Calculated properties

Ti64Y21Si15 glass / r2SCAN (remark: a learned potential made the glass) / ρ 4.493 g/cm3 / average CN 11.8 / avg. bond length 3.015 Å / ΔE_f -0.114 eV/atom